When Ti diffusion via vacancies in tetragonal molybdenum nitride (Mo$_{2}$N) (I4$_{1}$/amd) (on the Mo sublattice, in a pair with one Mo vacancy) is calculated with PBEsol on r2SCAN geometries (remark: not checked against measurements; the host's order may not be its lowest; the perfect host can distort, which makes this less sure; may not be converged with the cell's size), the solute–vacancy binding energy (positive = attractive) is -0.22 eV.
When Au diffusion via vacancies in tetragonal tungsten silicide (WSi$_{2}$) (I4/mmm) (on the Si sublattice, in a pair with one Si vacancy) is calculated with DFT (r2SCAN) (remark: not checked against measurements; may not be converged with the cell's size), the solute–vacancy binding energy (positive = attractive) is -0.26 eV.
We ran optB86b-vdW on r2SCAN geometries on Zn diffusion via vacancies in cubic Ru-Al compound RuAl (Pm-3m) (on the Ru sublattice, in a pair with one Ru vacancy) (remark: not checked against measurements) and found that its solute–vacancy binding energy (positive = attractive) is 0.24 eV.
We ran RPBE on r2SCAN geometries on Pt diffusion via vacancies in cubic Ni-Al compound NiAl (Pm-3m) (on the Al sublattice, in a pair with one Al vacancy) (remark: not checked against measurements) and found that its solute–vacancy binding energy (positive = attractive) is 0.36 eV.
We ran DFT (r2SCAN) on Li diffusion via vacancies in cubic zirconium nitride (ZrN) (Fm-3m) (on the Zr sublattice, in a pair with one Zr vacancy) (remark: not checked against measurements) and found that its solute–vacancy binding energy (positive = attractive) is -0.03 eV.
When Ag diffusion via vacancies in orthorhombic molybdenum nitride (MoN) (Pnma) (Mo-site substitution plus Mo vacancy, b < c < a cell convention) is calculated with optB86b-vdW on r2SCAN geometries (remark: not checked against measurements; the perfect host can distort, which makes this less sure; a structure wasn't relaxed in its final electronic state), the solute–vacancy binding energy (positive = attractive) is 0.44 eV.
When Au diffusion via vacancies in cubic titanium nitride (TiN) (Fm-3m) (on the N sublattice, in a pair with one N vacancy) is calculated with PBEsol on r2SCAN geometries (remark: not checked against measurements), the solute–vacancy binding energy (positive = attractive) is 0.05 eV.
We ran RPBE on r2SCAN geometries on Co diffusion via vacancies in hexagonal titanium boride (TiB$_{2}$) (P6/mmm) (on the Ti sublattice, in a pair with one Ti vacancy) (remark: not checked against measurements; may not be converged with the cell's size) and found that its solute–vacancy binding energy (positive = attractive) is 0.18 eV.
We ran RPBE on r2SCAN geometries on Co diffusion via vacancies in tetragonal titanium nitride (Ti$_{2}$N) (P4$_{2}$/mnm) (on the Ti sublattice, in a pair with one Ti vacancy) (remark: not checked against measurements) and found that its solute–vacancy binding energy (positive = attractive) is 0.53 eV.